{"compound": "bare Ru(0001) versus α-cristobalite SiO2(101) with 4.9 Cl per nm²", "system": "initial uptake of bis(cyclopentadienyl)ruthenium with no inhibitor, precursor at 10 Pa", "method": "transition-state theory on rev-vdW-DF2//r2SCAN+rVV10 (no better than guessing on published processes)", "remark": "this method missed its lab check on sticking probabilities; first steps on ideal surfaces, not a film's selectivity; the limits are for a further step that takes 1 s or no time; this approach missed its lab check on selectivity; uptake on Ru(0001) may be too high", "lower limit of log10 of the uptake rate on Ru(0001) over that on chlorinated cristobalite (150 °C)": 70.1, "lower limit of log10 of the uptake rate on Ru(0001) over that on chlorinated cristobalite (250 °C)": 57.6, "lower limit of log10 of the uptake rate on Ru(0001) over that on chlorinated cristobalite (350 °C)": 49.1, "upper limit of log10 of the uptake rate on Ru(0001) over that on chlorinated cristobalite (150 °C)": 75.4, "upper limit of log10 of the uptake rate on Ru(0001) over that on chlorinated cristobalite (250 °C)": 64.1, "upper limit of log10 of the uptake rate on Ru(0001) over that on chlorinated cristobalite (350 °C)": 56.4}